Formula  Symmetry  Functional  Reflectance at 450 nm [%]  Reflectance at 550 nm [%]  Reflectance at 633 nm [%]  Reflectance at 650 nm [%]
Mg₃Pd₄In  I4/mmm  DFT-r2SCAN  44  59  71  74